Calculated properties

According to MS-PBEl, As1 La1 Ti1 (P4/nmm) has a calculated band gap of 0.00 eV.

According to DFT (LDA), In1 O6 Sc1 Zn3 (R3m) (at a pressure of 2 GPa) has a volume of 11.9 Å³/atom.

At the DFT-HSE06 level, Ba1 Na1 O6 W1 Y1 (F-43m) shows a calculated smallest direct gap of 3.967 eV.

At the DFT-r2SCAN level, Cs1 K1 Rb2 Te2 (P-3m1) shows a formation energy of -1.18 eV/atom.

According to rVV10, Nb3 S8 W1 (R3m) (remark: without LO-TO splitting) has a highest zone-center phonon frequency of 379 cm-1.

According to DFT-HSE06, Ba2 La1 S3 (P-3m1) has a lowest optical phonon at the zone centre (negative if imaginary) of 74.03 cm⁻¹.

At the DFT-PBEsol level, Mo3 N4 Ti1 (P-6m2) shows a density of states within about 0.2 eV of the Fermi level of 0.446 states/eV per atom, a shear modulus (Hill average) of 229.0 GPa, a Young's modulus (Hill average) of 564.7 GPa, an elastic constant C11 of 611.8 GPa, an elastic constant C12 of 194.2 GPa and an elastic constant C13 of 206.7 GPa.

At the PET-OMAD-S (machine-learned potential) level, Lu1 Mg1 N1 O1 (P4/mmm) shows an elastic constant C44 of 166.0 GPa, a Poisson's ratio (Hill average) of 0.187, a longitudinal speed of sound in a polycrystal of 6.845 km/s, a transverse speed of sound in a polycrystal of 4.246 km/s and an elastic Debye temperature of 616.1 K.

According to DFT-PBEsol, Mg1 Se3 Zn2 (Pmn2_1) has a hole mass (harmonic mean over directions) of 0.325 m_e, a shear modulus (Hill average) of 22.81 GPa, a Young's modulus (Hill average) of 60.53 GPa, a Poisson's ratio (Hill average) of 0.327 and a longitudinal speed of sound in a polycrystal of 4.388 km/s.

At the HISS+SOC level, Ag2 Se2 Sr1 (P-3m1) shows an elastic constant C13 of 34.14 GPa, an elastic constant C33 of 83.18 GPa, an elastic constant C44 of 19.50 GPa, a Poisson's ratio (Hill average) of 0.309, a longitudinal speed of sound in a polycrystal of 3.644 km/s and a transverse speed of sound in a polycrystal of 1.916 km/s.

According to PET-MAD-S 1.6 (machine-learned potential), Mn1 Nb4 (I4/m) (biaxially strained by +3% in the (001) plane, cell otherwise fixed) has an energy relative to the unstrained cell of 32.20 meV/atom and a mean in-plane stress, positive in tension of 9.774 GPa.

According to r²SCAN+D3(BJ), Ag2 B1 In1 S4 (I-4) has a formation energy of -0.51 eV/atom.

At the DFT-PBEsol level, hafnium(IV) telluride (P-3m1) shows an elastic constant C33 of 38.34 GPa, an elastic constant C44 of 17.66 GPa, a highest zone-centre vibration of the computed cell of 182.5 cm⁻¹, a Poisson's ratio (Hill average) of 0.187, a longitudinal speed of sound in a polycrystal of 2.609 km/s and a transverse speed of sound in a polycrystal of 1.618 km/s.

According to DFT (LDA), Al2PTaO8 (Cmmm) has a hole mass (harmonic mean over directions) of 1.816 m_e.

According to rVV10, As2 Ge2 Te5 (P-3m1) (-0.75% strain applied along the [11-20] axis) (remark: without LO-TO splitting) has a highest zone-center phonon frequency of 177 cm-1.

At the MGGAC level, B7 N1 P6 (I-4m2) shows a hole mass (harmonic mean over directions) of 0.323 m_e.